crystal & case & theory & remark & result \\
\hline
interstitial O in amorphous In-Ga-Zn oxide (In:Ga:Zn = 2:1:3) & at a site where it rests at charge 0 as a peroxide ion, with O bonded to Zn at 1.95 Å, Zn at 1.97 Å, Zn at 2.43 Å, and O bonded to Zn at 1.95 Å, In at 2.22 Å & DD-PBE0 & a learned potential made the glass; not checked against measurements, and a related check on crystals missed; a single hole may be bound too weakly; one site in one model; a lower form of another sort isn't counted & effective Hubbard correlation energy U of the defect -1.49 eV \\
gaseous AlH2(CO) & name: carbonyldihydridoaluminium & ωB97M-V//ωB97X-D3(BJ) & not checked against measurements & adiabatic electron affinity EA_ad 0.93 eV \\
bare TiN(100) & reaction Ru(PhEt)(Et-chd) → Ru(PhEt)* + Et-chd* (Ru(PhEt)(Et-chd) = (1-ethyl-1,4-cyclohexadiene)(ethylbenzene)ruthenium) at a full inhibitor layer of butanethiol (bound by BuSH → C4H9S* + ½ H2; 5.6 per nm²), 1.78 nm² cell & r2SCAN+rVV10 & not checked against measurements; from a constrained structure, not a true saddle; its electronic state is in doubt; the inhibitors move aside, over an unknown barrier; the reference layer relaxed to a lower form & transition-state energy relative to the separated reactants 7.96 eV; activation barrier from the adsorbed state 8.47 eV; change in transition-state energy due to the inhibitor (inhibited − uninhibited, most favorable site on each) 7.85 eV \\
the Sc adatom on Al-terminated C15 Al2Sc(111) & ideal cut, lowest-energy termination & RPBE & not checked against measurements & E_f^eff at 300 °C (relative to stoichiometric bulk) 0.40 eV \\